DFT results

formula	space group	system	method	result
cubic Laves phase TiCr2	-	substitutional cadmium impurity at the chromium site, 1 in every 16 substituted	DFT-PBEsol	density of states within about 0.4 eV of the Fermi energy 0.867 states/eV per atom
intermetallic TaW5Mo6	Immm	neutral molybdenum vacancy defect (next to 2 Ta and 6 W), 24 atoms per supercell	DFT-PBEsol	density of states within about 0.4 eV of the Fermi energy 0.537 states/eV per atom
Ta3Nb2Fe	Cmmm	-	r2SCAN+rVV10	density of states within about 0.4 eV of the Fermi energy 1.038 states/eV per atom; spin polarization near the Fermi level 7.08 %; max. atomic spin moment ms 1.869 Bohr magnetons
HfTiMoSi6	P2	V substituting for Hf, 1 in 4	DFT-r2SCAN	density of states within about 0.4 eV of the Fermi energy 0.286 states/eV per atom
Na3Li3ZnNi2O6	P31m	-	DFT-PBEsol	density of states within about 0.4 eV of the Fermi energy 0.310 states/eV per atom; spin polarization near the Fermi level -93.89 %; max. atomic spin moment ms 1.452 Bohr magnetons; formation energy referenced to the P3m1 phases of NaLiZnO2 and NaLiNiO2 20.19 meV/atom
Zr2Pd9Ag	P4/mmm	Zn substituting for Pd (site 3 of 4), 1 in 18	DFT-PBEsol	density of states within about 0.4 eV of the Fermi energy 0.417 states/eV per atom
SrPd2Bi2	P-1	-	DFT-PBEsol	density of states within about 0.4 eV of the Fermi energy 0.469 states/eV per atom
intermetallic MgTi2Sn	P4/mmm	substitutional lead impurity at the magnesium site, 1 in every 8 substituted	DFT-HSE06	density of states within about 0.4 eV of the Fermi energy 0.599 states/eV per atom
CaRuFeSi2 (calcium ruthenium iron silicide)	I-4m2	substitutional molybdenum impurity at the iron site, 1 in every 5 substituted	DFT-HSE06	density of states within about 0.4 eV of the Fermi energy 0.450 states/eV per atom
intermetallic Pd3CuZn2	P4/mmm	neutral palladium vacancy defect (next to 4 Cu, 6 Pd and 4 Zn), 24 atoms per supercell	DFT (LDA)	density of states within about 0.4 eV of the Fermi energy 0.297 states/eV per atom
intermetallic Y4Zn3Al	R-3m	-	DFT-HSE06	density of states within about 0.4 eV of the Fermi energy 0.579 states/eV per atom
intermetallic Ni6AuAg3In2	P3m1	-	LAK	density of states within about 0.4 eV of the Fermi energy 1.007 states/eV per atom
intermetallic Y3In4	R-3	neutral yttrium vacancy defect, 28 atoms per supercell	DFT-PBEsol	density of states within about 0.4 eV of the Fermi energy 0.615 states/eV per atom
intermetallic Pt2NiGa	P4/mmm	substitutional copper impurity at the platinum site, 1 in every 16 substituted	DFT-PBEsol	density of states within about 0.4 eV of the Fermi energy 0.815 states/eV per atom
La2PTe	R-3m	substitutional selenium impurity at the tellurium site, 1 in every 7 substituted	r2SCAN+SOC	density of states within about 0.4 eV of the Fermi energy 0.414 states/eV per atom
intermetallic Mg2ScAu4Al	R-3m	neutral scandium on the magnesium site, 32 atoms per supercell	r2SCAN+SOC	density of states within about 0.4 eV of the Fermi energy 0.348 states/eV per atom
intermetallic Pd2Al	Pnma	-	DFT-HSE06	density of states within about 0.4 eV of the Fermi energy 0.284 states/eV per atom
Y4AsSe3	Pm-3m	neutral native yttrium interstitial, 32 atoms per supercell	rMS-RPBEl	density of states within about 0.4 eV of the Fermi energy 0.445 states/eV per atom
intermetallic ScHf2Fe9	R-3m	neutral hafnium vacancy defect, 36 atoms per supercell	DFT-r2SCAN	density of states within about 0.4 eV of the Fermi energy 0.643 states/eV per atom; spin polarization near the Fermi level -42.32 %; total spin moment ms of the cell 57.33 Bohr magnetons; max. atomic spin moment ms 2.689 Bohr magnetons
intermetallic Sr2PtPd3Ga4	P-4m2	neutral platinum on the gallium site (site 1 of 3), 30 atoms per supercell	DFT-PBEsol	density of states within about 0.4 eV of the Fermi energy 0.497 states/eV per atom
FeAl	Pm-3m	Hg substituting for Al, 6.25% Hg	DFT-PBEsol	density of states within about 0.4 eV of the Fermi energy 1.149 states/eV per atom; spin polarization near the Fermi level -56.93 %; total spin moment ms of the cell 11.28 Bohr magnetons; max. atomic spin moment ms 0.876 Bohr magnetons
intermetallic MgLaSn	P31m	-	DFT-HSE06	density of states within about 0.4 eV of the Fermi energy 0.666 states/eV per atom
triiron tetraselenide	R-3	substitutional copper impurity at the iron site, 1 in every 12 substituted	BEEF-vdW	density of states within about 0.4 eV of the Fermi energy 0.680 states/eV per atom; spin polarization near the Fermi level -13.85 %; total spin moment ms of the cell 17.93 Bohr magnetons; max. atomic spin moment ms 1.883 Bohr magnetons
Ba2WAlO6 (barium tungsten aluminum oxide)	Fm-3m	-	MS1	density of states within about 0.4 eV of the Fermi energy 0.454 states/eV per atom
V3Ni4Si4	Immm	neutral V vacancy (6-fold site), 33-atom cell	DFT (LDA)	density of states within about 0.4 eV of the Fermi energy 0.821 states/eV per atom; max. atomic spin moment ms 0.000 Bohr magnetons
Mo2Si3C5	Cm	neutral Si vacancy (site 1 of 2), 30-atom cell	DFT-PBEsol	density of states within about 0.4 eV of the Fermi energy 0.413 states/eV per atom
Cu6InO8	Fm-3m	C substituting for O, 12.5% C	DFT-PBEsol	density of states within about 0.4 eV of the Fermi energy 0.402 states/eV per atom
intermetallic Y2Ir3Zn	R-3m	substitutional rhodium impurity at the iridium site, 1 in every 12 substituted	DFT-HSE06	density of states within about 0.4 eV of the Fermi energy 0.502 states/eV per atom
MgRh2In	Fm-3m	Ag substituting for Mg, 12.5% Ag	BLYP	density of states within about 0.4 eV of the Fermi energy 0.417 states/eV per atom
TaNb2Ge2	P4/mbm	-	DFT-r2SCAN	density of states within about 0.4 eV of the Fermi energy 0.506 states/eV per atom
Sc6Sn2N (scandium tin nitride)	Fm-3m	neutral native scandium interstitial, 36 atoms per supercell	DFT-HSE06	density of states within about 0.4 eV of the Fermi energy 0.742 states/eV per atom
intermetallic CrRh7	Fm-3m	neutral chromium vacancy defect, 32 atoms per supercell	DFT-HSE06	density of states within about 0.4 eV of the Fermi energy 0.781 states/eV per atom; spin polarization near the Fermi level 12.81 %; max. atomic spin moment ms 3.274 Bohr magnetons